First-principles data

- trigonal CoNiSi6Ti in P3m1, trigonal, ruthenium at the cobalt position, 1 out of 4: DFT (PBE) substitution energy 0.8 eV
- monoclinic Ge2O6Ti in C2/c, monoclinic: DFT-LDA (remark: doubtful: it includes the strain energy of another functional's geometry) formation energy -2.4 eV/atom
- CoNiAsI in P3m1, sheet, 1 layer: DFT-LDA density of states within about 0.2 eV of the Fermi level 0.857 states/eV per atom
- orthorhombic B4VZr in Immm, orthorhombic: r2SCAN meta-GGA density of states within about 0.4 eV of the Fermi level 0.330 states/eV per atom
- BSb in F-43m, (110) surface, 9.3 Å film: r²SCAN+rVV10 ionization energy 4.9 eV
- tetragonal CoMnV2(110) in P4/mmm, tetragonal, 8.1 Å thin film: rev-vdW-DF2 work function 4.8 eV
- rhombohedral InO3Sc in R3c, rhombohedral: MACE-MPA-0 (machine-learned potential) shear modulus (Hill average) 71.39 GPa, Young's modulus (Hill average) 186.7 GPa, elastic constant C11 274.4 GPa, elastic constant C12 134.2 GPa, elastic constant C13 103.9 GPa, elastic constant C33 234.2 GPa
- Bi4Te5S, sheet: r2SCAN meta-GGA (remark: doubtful) ionization energy 5.6 eV
- orthorhombic ordered HfSi0.5Ge0.5O4 in Fmm2, orthorhombic: MACE-MPA-0 (machine-learned potential) (remark: doubtful: the cell and its end members may not have kept one structure) energy of mixing from HfSiO4 and HfGeO4 in the Fmmm structure -1.278 meV/atom
- Mg2Zn in C2/m: DFT (PBEsol) formation energy 0.0 eV/atom
- orthorhombic Ga2S2Se(100) in Imm2, orthorhombic, 3.7 Å thin film: DFT-LDA ionization energy 6.1 eV
- trigonal C6Si5Ti in P3m1, trigonal, neutral antisite silicon on the carbon sublattice (site 4 of 6), 48-atom supercell, elemental reference states: DFT (PBEsol) formation energy 4.0 eV
- M'-YTaO4 in P2/c, neutral Ta vacancy, 24-atom cell, from the pure elements: DFT (PBEsol) (remark: doubtful) formation energy 18.5 eV
- MgCuAs in P4/nmm, Pt substituting for Cu, 1 in 8: DFT-LDA (remark: doubtful: it includes the strain energy of another functional's geometry) substitution energy -0.5 eV
- rhombohedral ordered SnS0.5Se0.5 in R-3m, rhombohedral: DFT (PBE) volume 26 Å³/atom
- trigonal ordered Ga0.75Al0.25N in P3m1, trigonal, neutral lithium in an interstitial position, (0001) biaxial strain ε = +3%, 32-atom cell, relative to the pure elements: DFT (PBEsol) formation energy 2.3 eV
- Zn2SSe in P-4m2: revPBE calculated widest gap near the Fermi level 1.796 eV, calculated gap between filled and empty levels 1.796 eV
- AlGa2B3P6 in Cm: DFT-LDA (remark: doubtful: it includes the strain energy of another functional's geometry) formation energy -0.2 eV/atom
- monoclinic CoGeIrSi(100) in P21, monoclinic, 4.6 Å thin film: PET-OMat-S (machine-learned potential) surface energy 1.3 J/m2
- monoclinic ordered BiSbS1.5Te1.5 in Cm, monoclinic, two-dimensional (2D) nanosheet, 2 layers thick: PET-OMAD-S+D3(BJ) (machine-learned potential) cleavage energy 0.6 J/m2
- wurtzite GaN(11-20) in P63mc, hexagonal, 4.8 Å thin film: Stillinger-Weber (force field) surface energy 2.4 J/m2
- trigonal ordered In0.5Ga0.5S0.25Se0.75 in P3m1, trigonal, biaxially strained by -0.5% in the (0001) plane: PBE+D3 calculated widest gap near the Fermi level 0.567 eV, calculated gap between filled and empty levels 0.567 eV
- hexagonal Hf3Sc in P63/mmc, hexagonal: DFT (PBE) lattice constant a 6.437 Å, lattice constant c 5.051 Å
- scotlandite (O3PbS), (010) face, 8.0 Å thin film: HSE06@PBE calculated band gap 3.7 eV
- rock salt CaSe(110) in Fm-3m, cubic, 10.5 Å thin film: DFT (PBE) ionization energy 4.3 eV
- FePtNi2 in Pmmm, (110) surface, 8.5 Å film: DFT (PBE) work function 5.1 eV
- hexagonal close-packed Ni(10-10), 16.9 Å thin film: DFT (PBEsol) mean distance to the nearest neighbour 2.421 Å, distance between the film's outermost nuclei 15.31 Å, shortest distance between two atoms 2.373 Å
- 4H-S2Sn, arsenic at the sulfur position (site 1 of 2), x_As = 6.25%: PBE+D3(BJ) (remark: doubtful) net spin moment of the cell 0.375 μB, largest spin moment on one atom 0.076 μB
- monoclinic ordered Al0.6Ga0.4As0.2Sb0.8 in Cm, monoclinic: r2SCAN meta-GGA volume 28 Å³/atom
- monoclinic ordered CdSe0.375Te0.625 in Pm, monoclinic, indium at the cadmium position (site 6 of 8), x_In = 12.5%: r2SCAN meta-GGA lattice constant a 7.849 Å, lattice constant b 4.644 Å, lattice constant c 14.93 Å, mean distance from the doped site to its 4 nearest neighbours 2.790 Å, change in volume per atom 1.969 %
- monoclinic Co2Cu(001) in P2/m, monoclinic, 6.1 Å thin film: r²SCAN+rVV10 net magnetic moment 1.2 μB/atom
- orthorhombic AsIn5NP3 in Imm2, orthorhombic: DFT (PBEsol) volume 24 Å³/atom